First-principles data

Si vacancy near the interface of SiO2 on 4H-SiC(11-20), in 4H-SiC, 2.2 Å from interface 2, site coordinated by 4 C by TASK (remark: one site in one model; shallow levels aren't counted; the defect moves or rebonds away from this site; includes a wider rearrangement of the stack) → thermodynamically stable charge state with EF at the 4H-SiC valence band maximum 2 e, stable charge q for a Fermi energy at the 4H-SiC conduction-band edge -2 e